First-principles data

[DFT-PBEsol] monoclinic diindium selenide in P21/m, No. 11: bulk modulus K = 39 GPa
[DFT (LDA)] hexagonal Ge2Mg4PdPt (11-20) in P-6m2, No. 187, 10.9 Å thick layer (remark: doubtful): mean density of states in a window of roughly ±0.2 eV centred on EF = 0.232 states/eV per atom